First-principles data

Si(100)-(2×1):H with one H bonded to each Si of every dimer, band of the rock of CH3 bonded to C (mixed with the C-C stretch of CH2 bonded to C and Si; wag of CH2 bonded to C and Si; the highest in wavenumber of 3 such; one mode per cell) at the reacting site after the step Si-H* + Si(nPr)Cl3 → Si-Si(nPr)Cl2* + HCl, cell area 1.2 nm² | r2SCAN+rVV10 (remark: not checked against measurements; this method's intensities are noisy on Si and Ge, and weak ones by twofold or more; the product may have lower forms) | out-of-plane IR intensity per cell: 0.0 km/mol